Calculated properties

## Ru in P63/mmc, randomly placed interstitial B atoms, 6.2 per 100 lattice sites
DFT-PBEsol results
root-mean-square displacement of the atoms from their lattice sites: 0.10 Å
largest principal strain against the perfect crystal at equal volume (in any cell, uncertain by up to 2 points): 0.2 %
mean number of Ru neighbors of an interstitial: 6

## RhCl(PF₃)₂ adsorbed on the Rh (211) facet
detailed balance with unit sticking on optB88-vdW//rev-vdW-DF2 results
remark: the same calculation in rev-vdW-DF2 missed its lab check on binding energies; a bond is so stretched that an adsorbate may be little more than its pieces; some starts fell apart, so it may be short-lived
log10 of the desorption rate constant in s⁻¹ (200 °C): -26.7
log10 of the desorption rate constant in s⁻¹ (300 °C): -19.0
log10 of the desorption rate constant in s⁻¹ (400 °C): -13.6

## 4H-SiC in P6₃mc, No. 186, B at an interstitial site, 4H polytype, charge +2, spin 1/2, about C3v symmetry, nucleus: C with 1 B at 1.67 Å and 4 Si at 1.94 to 2.02 Å, 1.67 Å from the atom with the most spin, mean of 3 alike
DD-PBE0 on HSE06 geometries results
isotropic ¹³C hyperfine coupling a: 2.69 MHz
axial ¹³C hyperfine coupling b (A∥ = a + 2b): 4.50 MHz
net spin on the atom (in its Voronoi cell): 0.047 electrons

## cubic In₂O₃, vanadium substitutional on In, on the In site with 6 O neighbours at a mean 2.19 Å, net spin 1 μB at charge +1 and 2 μB at charge 0
hybrid DFT (HSE06) results
remark: the host also self-traps holes; such energies were too low in their lab check
vertical emission energy if radiative (hole capture at charge 0): 1.25 eV